Computed values

Crystal; Symmetry; Method; Result
Ca₈AuIn₂; C2/m, No. 12; r2SCAN; 46 component of the elastic stiffness tensor in Voigt notation 4.2 GPa
AgInTeS; Cc; r2SCAN+rVV10; "44 component of the elastic stiffness tensor in Voigt notation 22.0 GPa; 55 component of the elastic stiffness tensor in Voigt notation 20.7 GPa; 66 component of the elastic stiffness tensor in Voigt notation 8.8 GPa; 15 component of the elastic stiffness tensor in Voigt notation -2.7 GPa; 25 component of the elastic stiffness tensor in Voigt notation 2.0 GPa; 35 component of the elastic stiffness tensor in Voigt notation -1.5 GPa"